First-principles data

When CH3CH2OH(ads) → CH2CH2OH(ads) + H(ads) on Ru(0001) at a PF3 precoverage of 2.9 nm⁻² (1.02 nm² cell) is calculated with harmonic transition-state theory on rev-vdW-DF2 (remark: this method missed its lab check on clean surfaces' barriers; any barrier to entering the layer is left out), the common logarithm of the reaction probability per surface collision from the gas phase at 300 °C, layer blocking not included is -0.6.

When the reaction Ni(CH2CHCH2)(Cp)* → Ni(CH2CHCH2)* + (Cp)* on Ni/Si-terminated NiSi(111) precovered with 3.5 CH3 per nm² (1.16 nm² cell) is calculated with harmonic transition-state theory on r2SCAN+rVV10//rev-vdW-DF2 (remark: the same calculation in rev-vdW-DF2 missed its lab check on clean surfaces' barriers; the barrier may be far too high, as the path may not begin at the reactant's lowest pose; the layer rearranges into a higher form than its reference, and a lower one may exist; may be too fast, as any rise to the separated fragments isn't counted), the common logarithm of the reaction probability per surface collision from the gas phase at 300 °C, layer blocking not included is -1.6.

We ran harmonic transition-state theory on optB88-vdW//rev-vdW-DF2 on the reaction H2O* → OH* + H* on Mo(321) precovered with 9.0 CO per nm² (1.11 nm² cell) (remark: the same calculation in rev-vdW-DF2 missed its lab check on clean surfaces' barriers; the layer has a lower arrangement that the search missed; the layer rearranges into a higher form than its reference, and a lower one may exist; the search may have missed a lower arrangement of the layer; any barrier to entering the layer is left out) and found that its common logarithm of the reaction probability per surface collision from the gas phase at 300 °C, layer blocking not included is -1.2.

We ran harmonic transition-state theory on rev-vdW-DF2 on Si3H8* dissociation to SiH3SiH2* and SiH3* on the Si-terminated Mo3Si(110) surface at a precoverage of 14.8 F nm⁻² (1.35 nm² cell) (remark: this method missed its lab check on clean surfaces' barriers; the layer has a lower arrangement that the search missed; the surface itself rearranges; counts from the reactant's rearranged layer; the top may be too high, as its layer is in a higher form than the reactant's; may include a further rebuilding of the surface; the barrier may be too low, as DFT didn't follow the whole path; an earlier saddle may be higher) and found that its common logarithm of the reaction probability per surface collision from the gas phase at 300 °C, layer blocking not included is -29.9.

When the reaction Ru(acac)2(CO)2* → Ru(acac)(CO)2* + acac* on Al-terminated RuAl(100) precovered with 4.3 C2H5 per nm² (1.61 nm² cell, acac: acetylacetonate) is calculated with harmonic transition-state theory on optB88-vdW//rev-vdW-DF2 (remark: the same calculation in rev-vdW-DF2 missed its lab check on clean surfaces' barriers; any barrier to entering the layer is left out; only an estimate, as no saddle converged; may be too fast, as any rise to the separated fragments isn't counted), the common logarithm of the reaction probability per surface collision from the gas phase at 300 °C, layer blocking not included is 0.0.

When the reaction SiH2I2* → SiH2I* + I* on Si-terminated IrSi(011) (axes b < a < c) precovered with 19.1 Ir per nm² (1.57 nm² cell) is calculated with harmonic transition-state theory on rev-vdW-DF2 (remark: this method missed its lab check on clean surfaces' barriers; the surface itself rearranges; the saddle is mainly another motion than the bond's breaking), the log₁₀ of the surface reaction probability per collision from the gas phase at 300 °C is 0.0.

When the reaction Co(iPr-amd)2* → Co(iPr-amd)* + iPr-amd* on Co/Si-terminated CoSi(100) precovered with 10.2 H per nm² (1.56 nm² cell, iPr-amd: N,N'-diisopropylacetamidinate) is calculated with harmonic transition-state theory on rev-vdW-DF2 (remark: this method missed its lab check on clean surfaces' barriers; only an estimate, as no saddle converged; may be too fast, as any rise to the separated fragments isn't counted), the common logarithm of the reaction probability per surface collision from the gas phase at 300 °C, layer blocking not included is 0.0.

We ran harmonic transition-state theory on RPBE//rev-vdW-DF2 on the reaction Rh(acac)(CO)2* → Rh(CH3C(O)CHC(CH2)O)(CO)2* + H* on Rh(211) precovered with 1.7 acac per nm² (1.78 nm² cell, acac: acetylacetonate) (remark: any barrier to entering the layer is left out; may be too fast, as any rise to the separated fragments isn't counted) and found that its common logarithm of the reaction probability per surface collision from the gas phase at 300 °C, layer blocking not included is -17.1.

We ran harmonic transition-state theory on rev-vdW-DF2 on the dissociation AlCl3* → AlCl2* + Cl* on the mixed Al/Ni-terminated NiAl(110) surface precovered with 2.4 dmap per nm² (1.64 nm² cell, dmap: 1-dimethylamino-2-propoxide) (remark: this method missed its lab check on clean surfaces' barriers; the layer has a lower arrangement that the search missed; the saddle has no imaginary mode on a rigid slab; the layer rearranges into a higher form than its reference, and a lower one may exist; any barrier to entering the layer is left out; may be too fast, as any rise to the separated fragments isn't counted) and found that its common logarithm of the reaction probability per surface collision from the gas phase at 300 °C, layer blocking not included is 0.0.

When the HCl* to Cl* + H* step over Al-terminated Al3Ta(110) pre-covered by C at 9.3 per nm² (1.4 nm² cell) is calculated with harmonic transition-state theory on rev-vdW-DF2 (remark: this method missed its lab check on clean surfaces' barriers; the layer has a lower arrangement that the search missed; the barrier may be far too high, as the path may not begin at the reactant's lowest pose; the surface itself rearranges; the layer rearranges into a higher form than its reference, and a lower one may exist; the search may have missed a lower arrangement of the layer; may include a further rebuilding of the surface; any barrier to entering the layer is left out), the common logarithm of the reaction probability per surface collision from the gas phase at 300 °C, layer blocking not included is -2.8.

When the reaction Ir(C2H4)2(Cp)* → Ir(C2H4)2* + (Cp)* on Ir(211) precovered with 7.7 CO per nm² (1.82 nm² cell) is calculated with harmonic transition-state theory on RPBE//rev-vdW-DF2 (remark: the barrier may be too high, as the path starts above the reactants' lowest state; DFT didn't follow the whole path; may be too fast, as any rise to the separated fragments isn't counted), the common logarithm of the reaction probability per surface collision from the gas phase at 300 °C, layer blocking not included is -56.7.

We ran harmonic transition-state theory on RPBE//rev-vdW-DF2 on the dissociation SiH2Cl2* → SiHCl2* + H* on the mixed Ru/Si-terminated RuSi(110) surface (CsCl structure) precovered with 16.5 Ru atoms per nm² (0.97 nm² cell) (remark: the surface itself rearranges; the program warned about an electronic state; no saddle was found on the path; further bonds break past the saddle) and found that its log₁₀ of the surface reaction probability per collision from the gas phase at 300 °C is -5.9.

We ran harmonic transition-state theory on r2SCAN+rVV10//rev-vdW-DF2 on Si3H8* dissociation into SiH3SiH2* + SiH3* on the silicon-terminated (210) surface of HfSi (b < c < a setting) (remark: the same calculation in rev-vdW-DF2 missed its lab check on barriers) and found that its log₁₀ of the surface reaction probability per collision from the gas phase at 300 °C is 0.0.

We ran harmonic transition-state theory on optB88-vdW//rev-vdW-DF2 on the reaction SiH2I2* → SiH2I* + I* on Si-terminated MnP-type RhSi(011) (axes b < a < c) precovered with 10.1 F per nm² (1.58 nm² cell) (remark: the same calculation in rev-vdW-DF2 missed its lab check on clean surfaces' barriers; the layer has a lower arrangement that the search missed; the barrier may be too high, as the path starts above the reactants' lowest state; the surface itself rearranges; counts from the reactant's rearranged layer; the top may be too high, as its layer is in a higher form than the reactant's; may include a further rebuilding of the surface) and found that its common logarithm of the reaction probability per surface collision from the gas phase at 300 °C, layer blocking not included is -21.4.

We ran harmonic transition-state theory on optB88-vdW//rev-vdW-DF2 on the reaction Ni(CO)4* → Ni(CO)3* + CO* on Ni-terminated δ-Ni2Si(100) (axes b < a < c) precovered with 2.9 N(CH3)2 per nm² (1.05 nm² cell) (remark: the same calculation in rev-vdW-DF2 missed its lab check on clean surfaces' barriers; the layer rearranges into a higher form than its reference, and a lower one may exist; the saddle is mainly another motion than the bond's breaking; may be too fast, as any rise to the separated fragments isn't counted) and found that its common logarithm of the reaction probability per surface collision from the gas phase at 300 °C, layer blocking not included is 0.0.

When the surface reaction SiH4_ad → SiH3_ad + H_ad on Si-terminated CoSi2(111) in the presence of 9.9 coadsorbed Cl per nm² (1.12 nm² cell) is calculated with harmonic transition-state theory on RPBE//rev-vdW-DF2 (remark: the layer has a lower arrangement that the search missed; the surface itself rearranges; the layer rearranges into a higher form than its reference, and a lower one may exist; may include a further rebuilding of the surface), the common logarithm of the reaction probability per surface collision from the gas phase at 300 °C, layer blocking not included is -21.6.

When the reaction Cu(hfac)(cod)* → Cu(cod)* + hfac* on Al-terminated θ-CuAl2(001) precovered with 1.6 hfac per nm² (1.83 nm² cell, cod: 1,5-cyclooctadiene, hfac: hexafluoroacetylacetonate) is calculated with harmonic transition-state theory on r2SCAN+rVV10//rev-vdW-DF2 (remark: the same calculation in rev-vdW-DF2 missed its lab check on clean surfaces' barriers; the barrier may be far too high, as the path may not begin at the reactant's lowest pose; the surface itself rearranges; the layer rearranges into a higher form than its reference, and a lower one may exist; may be too fast, as any rise to the separated fragments isn't counted), the common logarithm of the reaction probability per surface collision from the gas phase at 300 °C, layer blocking not included is 0.0.

We ran harmonic transition-state theory on rev-vdW-DF2 on the reaction Mo((CH3)3CN)2(N(CH3)2)2* → Mo((CH3)3CN)2(N(CH3)2)* + N(CH3)2* on Si-terminated tetragonal MoSi2(112) precovered with 19.4 Mo per nm² (1.65 nm² cell) (remark: this method missed its lab check on clean surfaces' barriers; no saddle, as the path falls straight to the products; may be too fast, as any rise to the separated fragments isn't counted) and found that its log₁₀ of the surface reaction probability per collision from the gas phase at 300 °C is 0.0.

When the reaction AlCl3* → AlCl2* + Cl* on Al/Rh-terminated RhAl(110) precovered with 15.8 Rh per nm² (1.01 nm² cell) is calculated with harmonic transition-state theory on optB88-vdW//rev-vdW-DF2 (remark: the same calculation in rev-vdW-DF2 missed its lab check on clean surfaces' barriers; may be too fast, as any rise to the separated fragments isn't counted), the log₁₀ of the surface reaction probability per collision from the gas phase at 300 °C is 0.0.

When the surface reaction Si3H8_ad → SiH3SiH2SiH2_ad + H_ad on Si-terminated TaSi2(10-12) in the presence of 15.7 coadsorbed F per nm² (1.53 nm² cell) is calculated with harmonic transition-state theory on r2SCAN+rVV10//rev-vdW-DF2 (remark: the same calculation in rev-vdW-DF2 missed its lab check on clean surfaces' barriers; the layer has a lower arrangement that the search missed; the surface itself rearranges; counts from the reactant's rearranged layer; the search may have missed a lower arrangement of the layer; may include a further rebuilding of the surface), the common logarithm of the reaction probability per surface collision from the gas phase at 300 °C, layer blocking not included is -8.5.

When Al(CH3CH(CH2)CH3)3* → Al(CH3CH(CH2)CH3)2* + CH3CH(CH2)CH3* on the mixed Al/Sc-terminated (111) surface of Al3Sc with 5.4 I/nm² preadsorbed (2.03 nm² cell) is calculated with harmonic transition-state theory on rev-vdW-DF2 (remark: this method missed its lab check on clean surfaces' barriers; the saddle has no imaginary mode on a rigid slab; any barrier to entering the layer is left out; may be too fast, as any rise to the separated fragments isn't counted), the common logarithm of the reaction probability per surface collision from the gas phase at 300 °C, layer blocking not included is -8.3.

We ran harmonic transition-state theory on RPBE//rev-vdW-DF2 on the reaction AlH(CH3)2* → Al(CH3)2* + H* on Al/Ir-terminated IrAl(110) precovered with 7.8 Cl per nm² (1.02 nm² cell) (remark: the saddle has no imaginary mode on a rigid slab; the layer rearranges into a higher form than its reference, and a lower one may exist; any barrier to entering the layer is left out; the saddle is mainly another motion than the bond's breaking) and found that its common logarithm of the reaction probability per surface collision from the gas phase at 300 °C, layer blocking not included is -3.0.